Formula  Case  Method  Remark  Zn 1s BE shift (initial state only) vs. mean Zn BE of the defect-free film [eV]  Zn 1s binding energy shift without final-state effects, relative to the same atom in the absence of the defect [eV]
amorphous oxide with a metal composition of In:Ga:Zn = 1:1:2  Zn atom (bonded to 4 O; 3.99 Å from the defect) (the lower in shift of 2 such) at interstitial H (charge -1; as H on metal; nearest metals Ga at 1.6 Å, In at 2.2 Å, Zn at 2.6 Å, Zn at 2.7 Å and Ga at 3.6 Å)  r²SCAN  not checked against measurements; a learned potential made the glass; usually not the lowest form at this charge; includes a lasting rearrangement of the glass; without the cell's charged background, about 0.2 eV higher per unit of positive charge; with the core hole its sign may differ  -0.22  0.22